Computed values

O1 S3 Yb4 in Pm-3m was studied in PBE (remark: doubtful: the cell and its end members may not have kept one structure), where its energy of mixing from YbO and YbS in the Fm-3m structure equals 143.4 meV/atom.